Computed values

* 4H-germanium carbide (space group P63mc): PBEsol calculated energy gap 2.05 eV
* CdHg5S2Se2Te2 (space group C2): Stillinger-Weber (force field) transverse elastic wave velocity in the polycrystal 1.561 km/s, Debye temperature (elastic) 170.3 K